Simulation summary

crystal, space group, theory, result, experimental value
sodium copper sulfide (Na₃Cu₄S₄), #12, r2SCAN+rVV10, D_calc 3.96 g/cm³; E_compound − E_competing phases -28 meV atom⁻¹; E_coh per atom 3.68 eV per atom; DOS(EF) 0.35 per eV per atom, -
LuPO₄, #63, r2SCAN meta-GGA, D_calc 5.79 g/cm³; E_compound − E_competing phases 100 meV atom⁻¹; E_coh per atom 6.34 eV per atom, LuPO4 (I41/amd): density 6.53 g/cm³